crystal  symmetry  case  method  remark  result
process Si(CH3)3(NHSiH3) + H2O2 → Si(CH3)3(OOH) + SiH3(NH2) in the aqueous phase  -  undissociated molecules at 1 mol/L in pure water, no explicit solvent  PBE0-D3(BJ)/SMD//B3LYP-D4  checked against only a few measurements  Gibbs free energy of reaction at 25 °C -21.9 kJ mol⁻¹
a-In–Ga–Zn–O with cation ratio In:Ga:Zn = 10:1:1  -  In atom (bonded to 5 O at 2.02 to 2.27 Å), defect-free, quenched sample 6  r2SCAN with semicore states  such values missed their lab check, which had only other elements; a learned potential made the glass  C_Q(¹¹⁵In) -109 MHz
rhombohedral LAO  R-3c, No. 167  magnesium–strontium complex (Mg_Al–Sr_La), charge 0, atom: Mg with 6 O at 1.96 to 2.19 Å, part of the defect  HSE06 ΔSCF on r2SCAN geometries  such values missed their lab check, which had only other elements; the frozen core may make Mg's shifts 10 to 20% too large  Mg 2p BE shift referenced to the magnesium-on-aluminum defect with charge -1 0.53 eV
tetragonal ordered Mg0.5Zn0.5Se  P-4m2, No. 115  palladium dopant on a magnesium site (Pd_Mg), an ordered alloy  HSE06  -  0–0 transition energy for hole capture starting from charge state -1 1.60 eV; lattice reorganization energy λ (h⁺ capture, initial q = -1) 0.28 eV; mean phonon energy ħω for hole capture at q = -1 25 meV; Huang–Rhys factor S (lower bound, hole capture, q = -1) 11.6; classical activation barrier to radiationless hole capture at a centre of charge -1 1.51 eV; luminescence band maximum for radiative capture of a hole by the defect with charge -1 1.31 eV
aluminum nitride (AlN)  -  beryllium–carbon complex (Be_Al–C_N), charge +4, C1 symmetry  r²SCAN  -  average C–N bond length (2 bonds of the defect C, 72-site supercell, single k-point) 1.400 Å; average Be–N bond length (2 bonds of the defect Be, 72-site supercell, single k-point) 1.677 Å; total spin moment m_spin 0 μB
the reaction RuCl4* → RuCl3* + Cl* on Ru/Si-terminated CsCl-type RuSi(110) precovered with 4.1 I per nm²  -  0.97 nm² cell  harmonic transition-state theory on rev-vdW-DF2  this method missed its lab check on clean surfaces' barriers; the saddle has no imaginary mode on a rigid slab; the layer rearranges into a higher form than its reference, and a lower one may exist; may be too fast, as any rise to the separated fragments isn't counted  log10 of the reactive sticking coefficient at 300 °C, neglecting site blocking by the layer 0.0
near-interface oxygen vacancy in the a-Al2O3/ZnO(11-20) stack  -  5.3 Å into the amorphous Al2O3 from interface 1, total charge 0, reaction: the O vacancy + H2 → 2 H on its cations  HISS + transition-state theory with a kT/h prefactor  one path at one site in one model; not checked against measurements  log10(kf/s⁻¹) with zero-point energy correction at 125 °C 3.4; log10(kf/s⁻¹) with zero-point energy correction at 400 °C 7.5; log10 of the ZPE-corrected reverse rate constant in s⁻¹ at 125 °C -11.8; log10 of the ZPE-corrected reverse rate constant in s⁻¹ at 400 °C -1.5
Ta substituting for Al at the Σ5 (310)[001] symmetric tilt grain boundary in CsCl-type IrAl  -  one solute atom per 0.85 nm²  PBEsol  not checked against measurements  E_seg at the most stable segregation site, relative to a substitutional site in bulk IrAl (negative if bound) -1.56 eV
amorphous Nb2O5  -  reaction Nb-O + H2S → Nb-SH + H-O of one molecule with one Nb-O bond, at one 2.01 Å bond picked for a low transition state, with the attacked Nb bonded to 5 O, and the leaving O to 2 Nb at an angle of 151° to the bond  r2SCAN+rVV10  a learned potential made the glass; other bonds change too  change in zero-point energy on forming the prereaction complex from the gas-phase molecule and the empty glass 0.12 eV
TiN(111) with a complete O monolayer at the would-be N positions and 1/3 ML of H bound to O  -  C atom (in C12H35HfN4; bonded to 3 H and C; one of 4 alike) of reacted Hf(NEtMe)4 (turned into C12H35HfN4 (with H3 from the slab, on O)), coverage 0.62 per nm²  r2SCAN on r2SCAN+rVV10 geometries  an idealized termination; other products may be lower; the hole is probably overscreened in this small cell  atoms-in-molecules (AIM) charge on C with the core vacancy present and its charge counted -1.17 e; ΔN_Bader of the adsorbate (core-hole state minus ground state, overestimates charge transfer) 0.60
gas-phase abstraction Rh(MeCp)(chd) + OH → Rh(cyclo[CH2CHCHCHCHCH])(MeCp) + H2O  -  chd: 1,3-cyclohexadiene  ωB97M-V//ωB97X-D3(BJ)  -  Eckart transmission coefficient for the highest-energy transition state at 100 °C 1; Eckart transmission coefficient for the highest-energy transition state at 200 °C 1; Eckart transmission coefficient for the highest-energy transition state at 300 °C 1; Eckart transmission coefficient for the highest-energy transition state at 400 °C 1
alpha-aluminum oxide  R-3c, No. 167  beryllium dopant on an aluminum site (Be_Al), charge +1, spin 1, about C1 symmetry, nucleus: O with 3 Al at 1.81 to 1.86 Å, 2.63 Å from the atom with the most spin  r2SCAN on HSE06 geometries  -  ¹⁷O NQCC 2.95 MHz; net unpaired spin inside the atomic Voronoi polyhedron 0.089 electrons
cubic Mo3Al  Pm-3n, No. 223  palladium dopant on an aluminum site (Pd_Al), rich limits set by the pure elements or spontaneous vacancies, ignoring other compounds  PBEsol on r2SCAN geometries  not checked against measurements  heat of solution of bulk palladium at the Mo-rich limit 0.27 eV; heat of solution of bulk palladium at the Al-rich limit 1.23 eV
bare W(110)  -  adsorbed product of the step B2H6 → H* + B2H5* (B2H6 dissociates at its B-H bond), coverage 0.88 per nm²  r2SCAN on r2SCAN+rVV10 geometries  the product may have lower forms  Φ (with adsorbate) 4.89 eV
bare GaAs (110) substrate  -  surface As atom (bonded to 3 Ga, and to Ti of the adsorbate; 0.4 Å below the adsorbate-free surface's top heavy atom) beside intact adsorbed TiCl4, coverage 0.74 per nm²  HSE06 ΔSCF on r2SCAN+rVV10 geometries  its lab check passed, but had no case like this; its calibration, in a metal, may not carry over  As 3d5/2 BE (vs. E_vac of the adsorbate-free surface, one-point calibration to experiment) 45.94 eV
oxygen interstitial close to the amorphous SiO2/amorphous InGaZnO4 interface  -  3.7 Å into the amorphous InGaZnO4 from interface 1, bonded to 1 O at charge +2, bonded to 2 Ga + 1 In at charge -2  HSE06  one site in one model; the defect moves or rebonds away from this site  total spin magnetization in charge state 0 0.00 μB; distance from the O atom to its nearest bonded neighbor, Ga, in the 0 charge state 1.848 Å; IAO charge on the oxygen atom (q = 0) -0.80 e
cubic ordered Mg0.75Cd0.25Te  P-43m, No. 215  iron dopant on a cadmium site (Fe_Cd), an ordered alloy  DD-RSH-CAM  -  nearest-neighbor Fe-Te distance (charge state +1) 2.69 Å; Fe off-site displacement, q = +1 0.01 Å; nearest-neighbor Fe-Te distance (charge state 0) 2.76 Å; Fe off-site displacement, q = 0 0.01 Å
hydrogen interstitial close to the amorphous La2O3/amorphous HfO2 interface  -  3.8 Å into the amorphous HfO2 from interface 1, bonded to 1 O at charge +1, bonded to 2 Hf + 2 La at charge -1  HSE06  one site in one model; its depth differs with its charge; this method missed its lab check  effective correlation energy U (negative for negative-U behavior), charge state 0 -3.90 eV
otherwise bare Si(001)-2×1  -  band of the antisymmetric Si-H stretch of SiH2 bonded to two Ge (one mode per cell) at the reacting site before the step SiH2* → SiH* + H* (bridging neighbouring atoms of two dimers in one row (Ge and Ge)), 2.4 nm² cell  PBEsol  not checked against measurements  out-of-plane IR intensity per cell 28 km/mol
gaseous ZnCl2(C2H4)  -  name: dichloro(ethylene)zinc  binary-encounter-Bethe (BEB) theory on G0W0 levels//ωB97X-D3(BJ)  not checked against measurements  total electron impact ionisation cross-section at 12 eV 0.288 Å²; total electron impact ionisation cross-section at 15 eV 2.08 Å²; total electron impact ionisation cross-section at 20 eV 5.28 Å²; total electron impact ionisation cross-section at 30 eV 9.95 Å²; total electron impact ionisation cross-section at 50 eV 13.8 Å²; total electron impact ionisation cross-section at 70 eV 14.7 Å²
gaseous MoF5(hmds)  -  name: (bis(trimethylsilyl)amido)pentafluoromolybdenum  PBE0-D3(BJ)//ωB97X-D3(BJ)  not checked against measurements; the ion is at best metastable  AIE 9.18 eV
a-In–Ga–Zn–O with cation ratio In:Ga:Zn = 2:1:3  -  In atom (neighbours O at 2.06, 2.09, 2.16, 2.16 and 2.19 Å; nearest metal Zn at 2.99 Å; 4.42 Å from the defect) at an O vacancy with one H 3.0 Å away (charge 0; as H on metal; the missing O was bonded to 2 In and 2 Zn; the metals nearest to the vacant site are In at 1.8 Å, Zn at 2.1 Å, Zn at 2.1 Å, Zn at 2.5 Å and Zn at 3.4 Å)  HSE06 on r2SCAN geometries  not checked against measurements; a learned potential made the glass; the structure isn't a minimum in HSE06; this method's Ga and In couplings were 30 to 70% too small in two measured radicals; the isotropic part lacks core polarization; this form is never the stable one in HSE06  isotropic hyperfine interaction with the indium-115 nucleus 80.3 MHz; ¹¹⁵In hyperfine coupling tensor principal component (smallest in magnitude) 77.4 MHz; middle eigenvalue of the In-115 hyperfine matrix (ordered by magnitude) 77.9 MHz; ¹¹⁵In hyperfine coupling tensor principal component (largest in magnitude) 85.5 MHz
amorphous Ga2O3  -  O atom (bonded to 3 Ga; 3.24 Å from the defect) at an O vacancy (charge 0; the missing O was bonded to 3 Ga; nearest metals Ga at 1.4 Å, Ga at 1.5 Å, Ga at 2.3 Å, Ga at 3.3 Å and Ga at 3.3 Å)  LAK on r2SCAN geometries  such values missed their lab check; a learned potential made the glass  NQCC C_Q for ¹⁷O 4.97 MHz
the reaction cyclo[CH2CH2CH2CH2CHCH]* → cyclo[CH2CH2CH2CHCHCH]* + H* on Pt(111)  -  -  RPBE//rev-vdW-DF2  -  energy barrier for the surface reaction from the adsorbed initial state 0.92 eV; saddle-point energy with respect to the gaseous reactant 0.68 eV